First-principles data

formula & space group & functional & computed energy band gap [eV] & experiment \\
\hline
Y$_2$O$_3$ & P4$_2$/mcm, #132 & PBE0@PBE & 2.78 & Y2O3 (Ia-3): band gap 5.6 eV (approximate) \\